Crystal  Symmetry  Theory  E_f [eV atom⁻¹]
SrCoF4  P21  r²SCAN+U  -3.28
cubic ZrTa₂ intermetallic  Fd3̄m  DFT-r2SCAN  0.09
monoclinic calcium rhodium carbide Ca₃RhC₄  C2/m  DFT-r2SCAN  -0.29
Ti4VFe5  P4/mmm  DFT-r2SCAN  -0.19
Rb6RuF12  R-3  DFT-r2SCAN  -2.47
weberite-type TaSm₃O₇  Cmcm  DFT-r2SCAN  -3.65
Y4ZnS3  I4/mmm  DFT-r2SCAN  -1.80
orthorhombic Ru₃PdAl₄ intermetallic  Pmmm  DFT-r2SCAN  -0.83
monoclinic lithium europium gadolinium sulfide LiEuGdS₃  C2/m  DFT-r2SCAN  -2.20
ZnCrAsO6  P42nm  r²SCAN+U  -1.52
tetragonal manganese nickel rhodium nitride Mn₂NiRhN  P4/mmm  DFT-r2SCAN  -0.38
HfNb2Mn  Immm  DFT-r2SCAN  0.04